Computed values

At the PET-OMAD-S+D3(BJ) (machine-learned potential) level, monoclinic Ga$_2$InAl$_2$As$_5$ [Cm, #8] (+1.2% (010) biaxial strain) shows a lowest ω$_{opt}$(Γ) (< 0 if imaginary) of 46.65 cm⁻¹.
At the SCAN level, LiO [C2/m] (-1.2% uniaxial strain along [010]) shows a strain energy of 0.400 meV/atom and a uniaxial stress (tension positive) of -1.034 GPa.
According to GGA-PBEsol, CdZn7S5Se3 [P3m1] (remark: doubtful) has a low-frequency dielectric constant of 9.8.
At the HISS level, rhombohedral YFrSe$_2$ [R-3m, #166] shows an elastic stiffness c13 of 22.57 GPa, an elastic stiffness c33 of 79.40 GPa, an elastic stiffness c44 of 23.33 GPa, a ν$_{VRH}$ of 0.249, a longitudinal acoustic velocity (polycrystalline average) of 3.464 km/s and a transverse wave speed c$_T$ in a polycrystalline solid of 2.004 km/s.
According to MACE-MPA-0 (machine-learned potential), tetragonal GaScCu$_2$S$_4$ [I-4, #82] has a modulus of rigidity (Hill average) of 19.47 GPa, a VRH Young's modulus of 53.34 GPa, an elastic stiffness c11 of 80.68 GPa, an elastic stiffness c12 of 60.02 GPa, an elastic stiffness c13 of 60.12 GPa and an elastic stiffness c33 of 92.01 GPa.
At the GGA-PBEsol level, hexagonal Al$_5$Ba [P6/mmm, #191] (cell parameters taken from BaGa$_5$) shows an electron-phonon resistivity at 300 K of 21.2 μΩ·cm.
According to r²SCAN+rVV10, CoFCl [P21/m] has a ΔE$_f$ of -1.62 eV per atom.
According to r²SCAN, monoclinic Al$_6$SbAs$_5$ [Cm, #8] (remark: without LO-TO splitting) has a highest-frequency Γ mode without LO–TO splitting of 399 cm⁻¹.
At the PBEsol+DMFT level, CoSnCl5F [P1] (at 2 GPa) shows a maximum long-time d-shell magnetic moment in the paramagnetic phase of 2.949 Bohr magnetons and a max. instantaneous d moment of 2.962 Bohr magnetons.
At the GGA-PBEsol level, tetragonal Ru$_6$WNbSi$_4$ [I4/mmm, #139] (+1% [001] uniaxial strain) shows an average strain perpendicular to the loading direction of -0.310 %.
At the optB86b-vdW level, hexagonal Mo$_2$W$_3$C$_5$ [P-6m2, #187] shows an average DOS within approximately ±0.2 eV of the Fermi level of 0.178 states/eV per atom.
At the r²SCAN level, rhombohedral BSiPN$_4$ [R3, #146] shows a low-frequency dielectric constant of 6.4.